## In₂Sn₂Se₅ (space group No. 12)
r2SCAN+rVV10 results
mean Bader charge (In): 1.12 e
mean Bader charge (Sn): 0.97 e
mean Bader charge (Se): -0.83 e

## KNaNbOF₅ (space group No. 129)
r²SCAN results
hole mass (along c): 5.1 m_e

## Cd2OS (space group Cm)
r2SCAN shifted to the HSE06 gap results
calculated onset above band gap: 0.07 eV
onset of direct absorption at 10 per μm: 2.59 eV
direct absorption at 589 nm: 7.7 per μm
efficiency of an ideal solar cell 0.5 μm thick by direct absorption: 30.5 %

## Ca₄AsSe₂Cl (space group No. 139)
r2SCAN+rVV10 shifted to the HSE06 gap results
calculated onset above band gap: 0.06 eV
onset of direct absorption at 10 per μm: 2.98 eV
direct absorption at 589 nm: 0.00 per μm
efficiency of an ideal solar cell 0.5 μm thick by direct absorption: 16.0 %

## La₂Pd₄ZnAs₃ (space group No. 115)
r²SCAN results
absorption of a small sphere in water (400 to 700 nm): 19 μm²/μm³
absorption of a small sphere in water (700 to 1350 nm): 8.2 μm²/μm³

## V6MnAl (space group Amm2)
r2SCAN + SOC results
magnetic anisotropy constant: 0.040 MJ/m³
magnetic anisotropy energy: 0.0067 meV per magnetic atom

## Y₈CAs₃Se₃ (space group No. 166)
r2SCAN+rVV10 results
permittivity at 633 nm (ε1): 4.1
permittivity at 633 nm (ε2): 3.3

## TbIrSi (space group No. 62)
r²SCAN results
states at the Fermi level per eV per atom of its element (Tb 5d): 0.41
states at the Fermi level per eV per atom of its element (Ir 5d): 0.32
states at the Fermi level per eV per atom of its element (Si 3p): 0.23

## Ba₃In₂NpO₉ (space group No. 164)
r2SCAN+U results
energy above hull: 0.0 meV/atom
density: 7.37 g/cm³

## Rb₂TcBrCl₅ (space group No. 107)
r2SCAN+rVV10 results
electrons per atom (filled shells, Cl 3p): 5.5
band centre from the valence band top (filled shells, Cl 3p): -2.07 eV

## HfMnRh2 (space group Fm-3m)
r²SCAN results
plasma frequency: 3.51 eV
rms Fermi velocity: 5.27 ×10⁵ m/s
resistivity times mean free path: 23.4 ×10⁻¹⁶ Ω m²
spin polarisation of current: 40 %

## CsCd₂F₆ (space group No. 162)
r²SCAN results
mean Bader charge (Cs): 0.95 e
mean Bader charge (Cd): 1.58 e
mean Bader charge (F): -0.68 e

## AgPbBiSe₃ (space group No. 11)
r2SCAN+rVV10 results
mean Bader charge (Ag): 0.21 e
mean Bader charge (Pb): 0.99 e
mean Bader charge (Bi): 1.14 e
mean Bader charge (Se): -0.78 e

## MgTaRh2 (space group Fm-3m)
r²SCAN results
volume: 15 Å³/atom

## ScCr(BO₃)₂ (space group No. 148)
r2SCAN+U shifted to the HSE06 gap results
refractive index at 589 nm (across c): 1.95
refractive index at 589 nm (along c): 1.87

## Mg₂IrGe (space group No. 194)
r²SCAN results
colour CIELAB (L*): 76
colour CIELAB (a*): 0.00
colour CIELAB (b*): 2
colour CIELAB (C*): 2